Calculations on tetragonal B4GaP4Sb (I-4, no. 82) with PET-OMat-S (machine-learned potential) (remark: without LO-TO splitting) yield a maximum zone-center phonon frequency (no LO-TO splitting) of 716 cm⁻¹.
With DFT (r2SCAN), we obtain for monoclinic CaMg2Sr (C2/m, no. 12) a N(E) within ~0.4 eV of E_F of 0.811 states/eV per atom and a maximum zone-centre vibrational frequency of the computational cell of 190.0 cm⁻¹.
With B3PW91, we obtain for triclinic Bi2Se5Sn (P1, no. 1) a theoretical E_g (direct) of 2.210 eV.
Calculations on YMoN3 (Cmcm) with DFT-PBEsol (remark: without LO-TO splitting) yield a maximum zone-center phonon frequency (no LO-TO splitting) of 922 cm⁻¹.
With DFT-PBEsol, we obtain for CsLiCdTeSe (C2221) a theoretical band gap of 1.6 eV.
Calculations on orthorhombic Al3As2Ga2P3 (Imm2, no. 44) (at 1 GPa) with DFT (r2SCAN) (remark: without LO-TO splitting) yield a maximum zone-center phonon frequency (no LO-TO splitting) of 439 cm⁻¹.
Calculations on hexagonal OSc3 (P6_322, no. 182) with DFT (LDA) (remark: doubtful: it includes the strain energy of another functional's geometry) yield a formation enthalpy of -1.7 eV per atom.
Calculations on RhAl3 (Pmmn) with MS-B86bl (remark: doubtful: it includes the strain energy of another functional's geometry) yield a total energy with respect to the P63/mmc structure of 59.59 meV/atom.
Calculations on trigonal Hg2Mg2Se3Te (P3m1, no. 156) with GW (G0W0@HSE06) yield a theoretical E_g (direct) of 1.059 eV.
Calculations on rhombohedral CaSe2Zn (R-3m, no. 166) with hybrid DFT (HSE06) yield an effective mass of electrons of 0.32 m₀.
Calculations on tetragonal Si3SrZn4 (P4/mmm, no. 123) with PET-OMat-S (machine-learned potential) yield an incompressibility of 65 GPa.
Experiment gives unstrained O2Ti (phase not stated) a band gap of 3.01 eV. Calculations on ramsdellite-type O2Ti (+2.4% biaxial strain in the (100) plane, other dimensions held) with hybrid DFT (HSE06) yield a theoretical band gap of 4.0 eV.
With hybrid DFT (HSE06), we obtain for SrNiO3 (P63mc) a theoretical band gap of 3.2 eV.
With vdW-DF, we obtain for TaIrPtZn (I-4m2) a formation enthalpy of -0.6 eV per atom.
Calculations on RhAsTe (Pmn21) with DFT (LDA) yield a volume per atom of 20 Å3/atom.
With hybrid DFT (HSE06), we obtain for monoclinic Cd3MgS4 (C2/m, no. 12) a theoretical E_g (direct) of 1.762 eV.
With DFT (r2SCAN), we obtain for rhombohedral GaRuSr2 (R3m, no. 160) (+1.5% biaxial strain in the (0001) plane) a lowest optical phonon frequency at Γ (imaginary shown as negative) of 71.56 cm⁻¹.
Calculations on trigonal Al2Au2LaZn (P-3m1, no. 164) (on the lattice of LaAu2ZnGa2) with DFT (r2SCAN) yield an electron-phonon resistivity at 300 K of 34 micro-ohm cm.
With SevenNet-l3i5 (machine-learned potential), we obtain for Na3HgF6 (R3) a formation enthalpy of -2.2 eV per atom.
Calculations on orthorhombic CHf2N2Ti2 (Imm2, no. 44) with r²SCAN+SOC yield a formation enthalpy of -1.4 eV per atom.
Calculations on cubic Cu4GaSc (F-43m, no. 216) with rev-vdW-DF2 yield a volume per atom of 14 Å3/atom.
With hybrid DFT (HSE06), we obtain for monoclinic AgZn4 (C2/m, no. 12) a N(E) within ~0.2 eV of E_F of 0.241 states/eV per atom.
Calculations on cubic InLa7 (Fm-3m, no. 225) (+1.5% uniaxial strain along [110]) with hybrid DFT (HSE06) yield a theoretical band gap of 0.0 eV.
As measured, P2SnZn (chalcopyrite, I-42d) has a band gap of 1.45 eV (300 K, direct, undoped). With hybrid DFT (HSE06), we obtain for chalcopyrite P2SnZn (I-42d, no. 122) (+1% biaxial strain in the (001) plane) a theoretical E_g (direct) of 1.661 eV.
Calculations on tetragonal Hf2Pt3 (I4/mmm, no. 139) with DFT-PBEsol (remark: without LO-TO splitting) yield a maximum zone-center phonon frequency (no LO-TO splitting) of 174 cm⁻¹.
Calculations on rhombohedral AlAs7B3In3 (R3m, no. 160) with BEEF-vdW (remark: doubtful: it includes the strain energy of another functional's geometry) yield a formation enthalpy of 0.2 eV per atom.
With rVV10, we obtain for trigonal PtS6SnZr (P3m1, no. 156) a volume per atom of 22 Å3/atom.
Calculations on LaTiPt2Zn (I-4m2) (+0.75% biaxial strain in the (100) plane) with hybrid DFT (HSE06) yield a volume per atom of 20 Å3/atom.
Calculations on tetragonal Ag4F5Li (I4/m, no. 87) with DFT-PBEsol yield a lowest optical phonon frequency at Γ (imaginary shown as negative) of -98.24 cm⁻¹.
With PET-MAD-S 1.6 (machine-learned potential), we obtain for trigonal MoV2 (P-3m1, no. 164) (remark: without LO-TO splitting) a maximum zone-center phonon frequency (no LO-TO splitting) of 234 cm⁻¹.
With hybrid DFT (HSE06), we obtain for triclinic AlBeInS3Se (P1, no. 1) a volume per atom of 22 Å3/atom.
With rSCAN, we obtain for LaCu (P63/mmc) a formation enthalpy of -0.1 eV per atom.